Calculated properties

Q: What does DFT-HSE06 give for interstitial O near the interface of Al2O3 on cation-terminated In0.5Ga0.5As(001) (0.7 Å into the In0.5Ga0.5As from interface 2, the lower cation-terminated (001) face of In0.5Ga0.5As against Al2O3, bonded to 1 As + 1 In at charge +2, bonded to 1 Al + 1 Ga + 1 In at charge -2) (remark: one site in one model)?
A: The total spin magnetic moment (q = 0) is 0.00 μB, the shortest interatomic distance from the O atom to a bonded neighbour, As, charge state 0 is 1.757 angstrom and the intrinsic atomic orbital (IAO) partial charge of O in charge state 0 is -0.82 e.